First-principles data

## SnRhMgSc in F-43m, gap: HSE06, wavelength: 365, period: 100, width: 35, height: 150
r2SCAN with the gap of HSE06, with independent particles results
film's refractive index n at 365 nm: 4.09
film's extinction coefficient k at 365 nm: 2.43

## HgAl2SiSb4 in I-42m, gap: own, wavelength: 365, period: 100, width: 30, height: 150
r2SCAN, with independent particles results
film's refractive index n at 365 nm: 3.63
film's extinction coefficient k at 365 nm: 2.46

## Pb2Ag2Te2Se in R-3m, gap: G0W0, wavelength: 365, period: 100, width: 30, height: 150
r2SCAN+rVV10 with the gap of G₀W₀@r2SCAN, with independent particles results
film's refractive index n at 365 nm: 3.14
film's extinction coefficient k at 365 nm: 3.50

## V2TaSi6 in C222, gap: HSE06, wavelength: 365, period: 100, width: 30, height: 150
r2SCAN, with independent particles results
film's refractive index n at 365 nm: 3.98
film's extinction coefficient k at 365 nm: 2.13

## CoRe3O in P-3m1, gap: HSE06, wavelength: 365, period: 100, width: 30, height: 150
r2SCAN, with independent particles results
film's refractive index n at 365 nm: 3.93
film's extinction coefficient k at 365 nm: 3.13

## Ru7Th4As6 in Im-3m, gap: HSE06, wavelength: 365, period: 100, width: 30, height: 150
PBEsol, with independent particles results
film's refractive index n at 365 nm: 3.28
film's extinction coefficient k at 365 nm: 2.50

## RhCoHf2Sb2 in I-42d, gap: G0W0, wavelength: 365, period: 100, width: 30, height: 150
r2SCAN with the gap of G₀W₀@r2SCAN, with independent particles results
film's refractive index n at 365 nm: 4.45
film's extinction coefficient k at 365 nm: 2.37

## Al12Ru4Er3 in P63/mmc, gap: HSE06, wavelength: 365, period: 100, width: 30, height: 150
r2SCAN, with independent particles results
film's refractive index n at 365 nm: 2.57
film's extinction coefficient k at 365 nm: 2.47

## half-Heusler BiNiLu, gap: HSE06, wavelength: 365, period: 100, width: 30, height: 150
r2SCAN with the gap of HSE06, with independent particles results
film's refractive index n at 365 nm: 3.20
film's extinction coefficient k at 365 nm: 2.08

## Ir4VNb2TaGe4 in Pmm2, gap: HSE06, wavelength: 365, period: 100, width: 27, height: 150
r2SCAN with the gap of HSE06, with independent particles results
film's refractive index n at 365 nm: 4.05
film's extinction coefficient k at 365 nm: 2.45

## Sn8Ti2O5 in P21, gap: HSE06, wavelength: 365, period: 100, width: 30, height: 150
r2SCAN, with independent particles results
film's refractive index n at 365 nm: 3.24
film's extinction coefficient k at 365 nm: 2.61

## Pt7VO16 in C2/m, gap: HSE06, wavelength: 365, period: 100, width: 30, height: 150
r2SCAN+U with the gap of HSE06, with independent particles results
film's refractive index n at 365 nm: 2.84
film's extinction coefficient k at 365 nm: 1.03

## IrTe3 in P21/c, gap: HSE06, wavelength: 365, period: 100, width: 30, height: 150
r2SCAN+rVV10 with the gap of HSE06, with independent particles results
film's refractive index n at 365 nm: 3.66
film's extinction coefficient k at 365 nm: 2.74

## WGeSi in P4/nmm, gap: HSE06, wavelength: 365, period: 100, width: 30, height: 150
PBEsol, with independent particles results
film's refractive index n at 365 nm: 4.38
film's extinction coefficient k at 365 nm: 3.14

## CdCu2O4 in I41/a, gap: G0W0, wavelength: 365, period: 100, width: 30, height: 150
r2SCAN+U with the gap of G₀W₀@r2SCAN, with independent particles results
film's refractive index n at 365 nm: 3.40

## Bi2SeS2 in Pnma, gap: own, wavelength: 365, period: 100, width: 30, height: 150
r2SCAN, with independent particles results
film's refractive index n at 365 nm: 3.82
film's extinction coefficient k at 365 nm: 3.02

## Cd2Li3SiAs in P-4m2, gap: HSE06, wavelength: 365, period: 100, width: 30, height: 150
r2SCAN with the gap of HSE06, with independent particles results
film's refractive index n at 365 nm: 3.53
film's extinction coefficient k at 365 nm: 2.32

## Ag4Li5Sb3 in P31m, gap: HSE06, wavelength: 365, period: 100, width: 30, height: 150
r2SCAN, with independent particles results
film's refractive index n at 365 nm: 3.25
film's extinction coefficient k at 365 nm: 3.14

## Os2RuZr6 in I4/mmm, gap: HSE06, wavelength: 365, period: 100, width: 30, height: 150
r2SCAN, with independent particles results
film's refractive index n at 365 nm: 3.04
film's extinction coefficient k at 365 nm: 3.33

## Ag3SnGe3SiP6 in Fmm2, gap: HSE06, wavelength: 365, period: 100, width: 27, height: 150
r2SCAN with the gap of HSE06, with independent particles results
film's refractive index n at 365 nm: 4.06
film's extinction coefficient k at 365 nm: 2.47

## WRuO4 in P21212, gap: G0W0, wavelength: 365, period: 100, width: 30, height: 150
r2SCAN+U with the gap of G₀W₀@r2SCAN, with independent particles results
film's refractive index n at 365 nm: 2.77
film's extinction coefficient k at 365 nm: 1.83